First-principles data

crystal, symmetry, case, functional, remark, gallium-69 contact hyperfine constant [MHz], Ga-69 dipolar hyperfine constant A_dip (A∥ = A_iso + 2A_dip) [MHz]
wurtzite GaN, P63mc, "Pd on Ga's site, charge 0, spin 3/2, about C3v symmetry, nucleus: Ga with 4 N at 1.93 to 1.95 Å, 3.2 Å from the atom with the most spin, mean of 3 alike", HSE, the isotropic part lacks core polarization, -7.86, 0.77